{"compound": "freestanding ZrO2 membrane with (011) faces and 8 cation layers, derived from the polar oIII polymorph (Pca2_1)", "system": "polar direction [001], 1×2 periodicity, OH⁻/H⁺ adsorbed on the positive/negative surface, 3 of each ion per 76 Å² cell", "method": "r2SCAN on r2SCAN+rVV10 geometries", "remark": "not checked against measurements; includes the effect of the field from its faces' net charge; the bare film is only metastable; it may have no barrier to the lower form; only metastable", "total-energy change per pair of compensating surface charges, relative to the bare film, with H2O consumed (negative if favored) [eV]": -2.382}
{"compound": "bare Co(0001)", "system": "ordered monolayer of the carboxylic acid C12H25NO2 (R-COOH → RCOO* + ½ H2, R = 11-aminoundecyl), 3.81 molecules per nm², 1 per cell", "method": "rev-vdW-DF2", "number of gauche defects in the tails [per cell]": 0, "mean molecule–substrate bond count [per molecule]": 2, "average length of the bonds between the molecule's oxygen and surface cobalt [angstrom]": 1.97}
{"compound": "Si", "space_group": "Fd-3m", "system": "Si-site S impurity at the 30-degree Shockley partial dislocation, Burgers vector 1/6⟨112⟩, line along ⟨110⟩, glide plane (111), core structure: glide set, with its core atoms paired along the line, one defect per 15.4 Å of line", "method": "r²SCAN", "remark": "not checked against measurements", "(+2/+1) transition level above the bulk valence band maximum for the defect in bulk material [eV]": 0.23, "(+1/0) transition level above the bulk valence band maximum for the defect in bulk material [eV]": 0.58}
{"compound": "O in-diffusion at the Ni-terminated δ-Ni2Si(100) surface", "system": "lattice parameters b < a < c, 1.9 O atoms per nm², most stable surface site → most stable site 0–2.15 Å deep", "method": "BEEF-vdW + harmonic transition-state theory on rescaled rev-vdW-DF2 geometries and vibrations", "remark": "not checked against measurements", "log₁₀[k(200 °C)/s⁻¹]": -15.4, "log₁₀[k(300 °C)/s⁻¹]": -10.4, "log₁₀[k(400 °C)/s⁻¹]": -7.0}